First-principles data

When unstrained AlN (point group 6mm, P63mc) is measured, the density is 3.26 g/cm³. When unstrained AlN (wurtzite, P63mc) is measured, a = 3.112, c = 4.982 Å. PBEsol predicts that AlN (+1.2% uniaxial strain along [0001]) has a unit-cell parameter a of 3.106 Å, a c of 5.043 Å, a mass density of 3.230 g/cm^3, a mean distance to the closest neighbouring atom of 1.894 Å, a shortest bond length from Al to its first coordination sphere of 1.894 Å and a largest Al–ligand distance in the first coordination shell of 1.913 Å.
SevenNet-0 (machine-learned potential) predicts that V2RuCoSi2 [R-3m] has an arithmetic mean of the Voigt and Reuss shear moduli of 30.70 GPa, an aggregate Young's modulus Y (VRH) of 87.09 GPa, a stiffness matrix element C11 of 181.3 GPa, a stiffness matrix element C12 of 162.1 GPa, a stiffness matrix element C13 of 170.0 GPa and a stiffness matrix element C33 of 295.3 GPa.
PBE gives MoCo [P4/mmm] a N(E) within ~0.2 eV of EF of 0.883 states/eV per atom, an electron spin polarization in an energy window around EF of -33.41 % and a maximum site-projected spin moment of 1.850 μ_B.
revTPSS gives AgLi3H8N4 [I-4] (-1.5% biaxial strain in the (001) plane) (remark: doubtful) a harmonic mean of the directional hole effective masses of 2.529 m₀.
PBE+D3(BJ) gives BiSbTe3 [C2/m] a formation enthalpy of -0.13 eV per atom.
MACE-MPA-0 (machine-learned potential) gives MnAs [P6_3/mmc] (started as wurtzite) (remark: not the ground state) a total-energy difference E − E_Pnma of 268.6 meV per atom.
PBEsol predicts that MgZnO2 [Pmn2_1] (at 10 GPa) has an average volume per atom of 11.1 A^3/atom.
PBE+U predicts that YCrSnO5 [P-1] has a unit-cell parameter a of 5.653 Å, a b of 6.571 Å and a c of 7.333 Å.
PBEsol predicts that La2TiGaO6 [P4/mmm] (at 10 GPa) has a calculated energy gap of 0.00 eV.
SevenNet-0 (machine-learned potential) gives HfVN2 [P4/mmm] an average volume per atom of 10.5 A^3/atom.
LDA gives HfZrO4 [P-4m2] a calculated energy gap of 4.18 eV.
PBEsol predicts that Zn2Cl3Br [P-6m2] has an average volume per atom of 24.4 A^3/atom.
LDA gives NaBiO2 [R-3m] a calculated energy gap of 0.91 eV.
r²SCAN gives a 2D slab of CdCoBr4 an EA of 5.27 eV.
PET-OMat-S (machine-learned potential) predicts that AlVSe4 [I-4] has an average volume per atom of 27.9 A^3/atom.
PBE predicts that Cs2Ba2Cl3Br3 [P-4m2] (remark: doubtful) has a harmonic mean of the directional hole effective masses of 6.668 m₀.